Calculations on B2 MnPd in Pm$\bar{3}$m (biaxial ε$_{∥}$ = +1.2%, (001) plane) with DFT-HSE06 (remark: not the ground state; doubtful) yield a ΔE vs. the undeformed cell of -6.426 meV atom⁻¹.